formula & functional & vertical position of Mo above the clean surface's outermost atoms [Å] & Mo displacement from the ideal lattice site [Å] & distance from the molybdenum atom to its nearest cobalt neighbor [Å] & Bader net atomic charge Q(Mo) [e] & change in the slab's magnetic moment [μB] & maximal displacement magnitude among host atoms [Å] \\
\hline
ferromagnetic Co(0001) with one Co atom at a depth of 4.0 Å replaced by Mo & rev-vdW-DF2 & -3.96 & 0.01 & 2.48 & 0.61 & -5.4 & 0.06 \\